Calculated properties

Task: estimate the DFT-r2SCAN result for Ni4SiZn [C2/m].
Answer: mean Bader basin volume (Ni) 11.2 Å³, mean Bader basin volume (Zn) 10.9 Å³ and mean Bader basin volume (Si) 9.9 Å³

Task: estimate the DFT-r2SCAN result for Nb2O8Rb3Sc [P-3m1].
Answer: mean Bader basin volume (Rb) 24.9 Å³, mean Bader basin volume (Sc) 8.6 Å³, mean Bader basin volume (Nb) 11.4 Å³ and mean Bader basin volume (O) 17.6 Å³

Q: What does DFT-r2SCAN give for Sc3ZrCu8 [P3m1]?
A: The mean Bader basin volume (Sc) is 11.5 Å³, the mean Bader basin volume (Zr) is 15.6 Å³ and the mean Bader basin volume (Cu) is 15.9 Å³.

Q: What does r²SCAN+rVV10 give for Cl4Nb [C2/m]?
A: The mean Bader basin volume (Nb) is 11.9 Å³ and the mean Bader basin volume (Cl) is 27.4 Å³.

Q: What does DFT-r2SCAN give for Co3Ga3V2 [Immm]?
A: The mean Bader basin volume (V) is 10.8 Å³, the mean Bader basin volume (Co) is 12.6 Å³ and the mean Bader basin volume (Ga) is 12.4 Å³.

Task: estimate the DFT-r2SCAN result for Ga3Mg7 [C2/m].
Answer: mean Bader basin volume (Mg) 8.9 Å³ and mean Bader basin volume (Ga) 45.8 Å³

Task: estimate the r²SCAN+U+rVV10 result for HMoO9S2 [P21/c].
Answer: mean Bader basin volume (Mo) 10.0 Å³, mean Bader basin volume (H) 1.2 Å³, mean Bader basin volume (S) 3.4 Å³ and mean Bader basin volume (O) 15.1 Å³

Task: estimate the r²SCAN+rVV10 result for K3Te2S [P-62m].
Answer: mean Bader basin volume (K) 23.6 Å³, mean Bader basin volume (Te) 54.7 Å³ and mean Bader basin volume (S) 39.0 Å³